6-atom ruthenium nucleus on the clean TiN(100) surface, not reacted with the substrate by r2SCAN+rVV10 (remark: this method missed its lab check) → energy of the heaped or upright form less the flat-lying form -0.36 eV
beta-gallium oxide [C2/m], Va(Ga)–H(i) complex, charge -2, at a 4-fold site of Ga, 4-fold site of Ga and a 4-fold site of Ga, C1 symmetry, local vibrational mode: the highest of 2, mainly a stretch of O-H by PBEsol at r2SCAN's lattice → harmonic wavenumber ν̃ 3410 cm-1
Si32P4O74 model of phosphosilicate glass with one phosphorus atom per eight silicon atoms, reaction Si-O + HCl → Si-Cl + H-O of one molecule with one Si-O bond, at one 1.63 Å bond picked for a low product, with the attacked Si bonded to 4 O, and the leaving O to 2 Si at an angle of 137° to the bond, before the molecule comes by r2SCAN+rVV10 (remark: the glass is a bond-switching model) → Bader effective charge of the Si being attacked 3.26 e, Bader effective charge of the departing O atom -1.63 e
cleavage of the Si–N bond by aqueous HF2⁻ in the Si(CH3)(NH2)2-NHSiH3 cluster model of SiCN, 3 additional explicit water molecules, 1 M etchant, associative mechanism by r2SCAN-D4/SMD//B3LYP-D4 (remark: this method missed its lab check; probably overstates the barrier, as another protonated group would leave first; ωB97M-V's Si-N barriers are far below those from measured etch rates) → ΔG‡(25 °C, largest rise from reactants or any earlier minimum) 70.3 kJ/mol, log₁₀(k_TST/s⁻¹) per bond (25 °C, [etchant] = 1 M) 0.5
aqueous half-reaction [RuO4]⁻ + H2O + e⁻ ⇌ [RuO3(OH)2]²⁻ by r2SCAN-D4/SMD//B3LYP-D4 with no outer waters and a literature proton hydration energy (remark: the same calculation in ωB97M-V/SMD missed its lab check; the method's mean absolute error on like measurements is 0.26 V) → standard half-cell reduction potential versus SHE -0.03 V
α-arsenic telluride, P(As) center, Wyckoff position 4i, 3-fold coordinated by Te at 2.67 Å on average, Δμi = 0 for all elements (elemental references) by r2SCAN+rVV10 with HSE06 band edges (remark: not checked against measurements) → energy of defect formation with the Fermi level at the gap centre 0.39 eV, ground-state defect charge for EF − EV = Eg/2 0.00 e
0.25 ML O(fcc)/Ir(111)-(2×2), N atom (bonded to H and 2 Si; donating an H bond to O) of intact adsorbed SiMe3(NHSiMe3), adsorbed at an areal density of 0.98/nm² by r2SCAN on r2SCAN+rVV10 geometries → N Bader charge (ground state) -1.96 e, Bader atomic charge q(N) in the core-hole final state, hole charge counted -1.57 e, ΔN_Bader of the adsorbate (core-hole state minus ground state, overestimates charge transfer) 0.31
F/W(110) with 21.2 F atoms nm⁻² adsorbed on the originally clean surface, reaction HF(g) → F(surface) + 1/2 H2(g), 0.85 nm^2 surface supercell by RPBE//r2SCAN+rVV10 (remark: r2SCAN+rVV10 missed its lab check; a rebuilt layer, which a real surface needn't reach) → mean energy change of the reaction on going from zero to this coverage -0.58 eV